Simulation summary

| formula | space group | case | method | directionally averaged hole effective mass (harmonic mean) [m_e] |
|---|---|---|---|---|
| InAl2Sb3 | P3m1 | at 1.5 GPa | PBEsol+SOC | 0.094 |